- SrAs₂F₈ (space group No. 12): rev-vdW-DF2 volume per atom 15.1 A^3/atom
- Mg₄MnCd₃S₄Te₄ (space group No. 8): DFT (r2SCAN) mh* (harmonic average over directions) 0.485 mₑ, largest atomic spin magnetic moment 4.415 μB, mixing energy relative to MgCdSTe and MgMnSTe in the Pmc21 structure -0.879 meV atom⁻¹
- VW₂MoSi₈ (space group No. 123): DFT (r2SCAN) length of lattice vector a 3.185 Å, lattice parameter c 15.59 Å
- luzonite Cu₃AsS₄, As-site Te, 1 in 5: DFT (r2SCAN) D(E) averaged from about 0.4 eV below to about 0.4 eV above EF 0.297 states/eV per atom
- ordered Sr₀.₅Ca₁.₅CuSb (space group No. 115): DFT (r2SCAN) arithmetic mean of the Voigt and Reuss shear moduli 24.84 GPa, polycrystalline Young's modulus (Hill) 62.40 GPa, mixing energy relative to Sr₂CuSb and Ca₂CuSb in the Fm3̄m structure 8.581 meV atom⁻¹, νH 0.256, vL (polycrystal) 4.107 km s⁻¹, polycrystalline transverse sound velocity 2.351 km s⁻¹
- HfZrTi2N4 (space group P4mm), (110) surface, 4.4 Å film: hybrid DFT (HSE06) vacuum work function 2.74 eV
- NbMo₂Rh (space group No. 40): BLYP D(E) averaged from about 0.4 eV below to about 0.4 eV above EF 1.155 states/eV per atom
- HfTa4Si3 (space group I4/mcm), (101) surface, 9.0 Å film: DFT (PBEsol) vacuum work function 4.20 eV
- PdAuAgIn₂ (space group No. 156): r2SCAN-L D(E) averaged from about 0.4 eV below to about 0.4 eV above EF 0.390 states/eV per atom
- magnesium boron nitride (space group No. 123), Mg-site Re (4-fold site), 1 in 24: SevenNet-l3i5 (machine-learned potential) substitutional energy 2.93 eV
- LiAgGa2S4 (space group I-4), Au substituting for Ag, 1 in 4: DFT (r2SCAN) substitutional energy 0.70 eV
- Ti₅Se₄ (space group No. 87), Ti-site Bi (7-fold site), 20% Bi: hybrid DFT (HSE06) D(E) averaged from about 0.4 eV below to about 0.4 eV above EF 0.429 states/eV per atom
- TiTaSb (space group No. 139), (001) facet, 7.1 Å film: r2SCAN+SOC vacuum work function 3.49 eV
- Ba₄SnP (space group No. 123), neutral P-site vacancy, 24-atom cell, from the pure elements: hybrid DFT (HSE06) (remark: doubtful: it includes the strain energy of another functional's geometry) formation energy E_f 3.38 eV
- V₄Ru₄Ir₅ (space group No. 87): hybrid DFT (HSE06) D(E) averaged from about 0.4 eV below to about 0.4 eV above EF 0.568 states/eV per atom
- Au3Cu2 (space group Fmmm): hybrid DFT (HSE06) D(E) averaged from about 0.4 eV below to about 0.4 eV above EF 0.229 states/eV per atom
- Cu₂Al₃ (space group No. 164), Cu-site Zn, 1 in 12: DFT (LDA) D(E) averaged from about 0.4 eV below to about 0.4 eV above EF 0.294 states/eV per atom
- Tl₂AlF₅ (space group No. 63), Tl-site Hg, 1 in 8: DFT (PBEsol) cell spin magnetic moment 1 μB, largest atomic spin magnetic moment 0.388 μB
- CrPtPdNi (space group No. 22), neutral Ni-on-Pt antisite defect, 32-atom cell, from the pure elements: DFT (PBEsol) formation energy E_f 0.71 eV
- Si₇GeSn₆ (space group No. 44), neutral Sn-site vacancy (site 5 of 6), 28-atom cell: DFT (r2SCAN) average outward breathing displacement of the defect's nearest neighbours -0.799 Å, greatest distance moved by any host atom 2.589 Å
- InAlTe3 (space group R3m), Hg substituting for Al, 1 in 7: r2SCAN+rVV10 (remark: doubtful: the result may have an error that comes from the set-up or the analysis) D(E) averaged from about 0.4 eV below to about 0.4 eV above EF 0.374 states/eV per atom
- NaICl₂ (space group No. 194): PET-OMAD-S (machine-learned potential) ΔHf -1.05 eV atom⁻¹
- Cu₂TeCl₆, neutral Cu-on-Te antisite defect in a sheet, 36-atom cell: DFT (r2SCAN) vacuum work function 6.31 eV
- SrCa₄Ag₂ (space group No. 11), (001) facet, 8.2 Å film: DFT (LDA) (remark: doubtful: it includes the strain energy of another functional's geometry) γ_surf 0.59 J/m^2
- IrRh₄ (space group No. 166): PET-OMAD-S (machine-learned potential) (remark: without LO-TO splitting) highest Γ-point phonon frequency 236 cm^-1
- potassium nitrite (space group No. 14), (001) facet, 6.7 Å film: HSE12s theoretical electronic band gap 5.11 eV
- Ag6InGa8 (space group R-3), neutral Ga-on-Ag antisite, 30-atom cell: DFT (r2SCAN) average outward breathing displacement of the defect's nearest neighbours 0.006 Å, greatest distance moved by any host atom 0.095 Å
- KNa₂BiBr₆ (space group No. 146), neutral Na-site vacancy (site 2 of 2), 30-atom cell: DFT (r2SCAN) cell spin magnetic moment 1 μB, largest atomic spin magnetic moment 0.095 μB
- A15 V₃As, vanadium-site Ti, 1 in 24: DFT (PBEsol) theoretical highest occupied to lowest unoccupied eigenvalue gap 0.000 eV
- ordered CuAlSTe₀.₂₅Se₀.₇₅ (space group No. 6): DFT (r2SCAN) ΔHf -0.74 eV atom⁻¹
- CaMg₂Cu₂ (space group No. 36), (110) facet, 8.1 Å film: DFT (r2SCAN) D(E) averaged from about 0.2 eV below to about 0.2 eV above EF 0.526 states/eV per atom
- copper metasilicate (space group No. 51), Si-site Bi, 1 in 6: PBEsol+DMFT (remark: not the ground state) largest long-lived d-shell local moment in the paramagnetic state 0.872 μB, instantaneous d-shell moment (maximum over sites) 0.945 μB